formula	space group	case	theory	result
rutile titanium(IV) oxide	-	Y(Ti)	HSE06	distance from the Y atom to its nearest neighbour, O (charge +1) 2.12 Å; displacement of the Y atom from the lattice site (charge +1) 0.46 Å; distance from the Y atom to its nearest neighbour, O (charge -1) 2.16 Å; displacement of the Y atom from the lattice site (charge -1) 0.12 Å
cubic SrTiO3	Pm-3m	Y on Ti's site	HSE06	distance from the Y atom to its nearest neighbour, O (charge 0) 2.13 Å; displacement of the Y atom from the lattice site (charge 0) 0.06 Å; distance from the Y atom to its nearest neighbour, O (charge -1) 2.14 Å; displacement of the Y atom from the lattice site (charge -1) 0.01 Å
bixbyite diindium trioxide	Ia-3, #206	Y(In), at the 24d position, 6 × O at ⟨d⟩ = 2.19 Å	r²SCAN	distance from the Y atom to its nearest neighbour, O (charge 0) 2.20 Å; displacement of the Y atom from the lattice site (charge 0) 0.00 Å
ZrO2	Pca21	Y on Zr's site	DD-RSH-CAM	distance from the Y atom to its nearest neighbour, O (charge +1) 2.11 Å; displacement of the Y atom from the lattice site (charge +1) 0.25 Å; distance from the Y atom to its nearest neighbour, O (charge -1) 2.16 Å; displacement of the Y atom from the lattice site (charge -1) 0.05 Å